DFT results

When the band of the antisymmetric Si-O stretch of O bonded to two Si (one mode per cell) at the reacting site after the step O-H* + SiMe3(NMe2) → O-SiMe3* + HNMe2 on low-cristobalite SiO$_{2}$(101) (single-silanol coverage: 4.9 nm⁻²) (1.6 nm² surface cell) is calculated with rev-vdW-DF2 (remark: the product may have lower forms), the mean bond distance of the stretching bonds is 1.638 angstrom.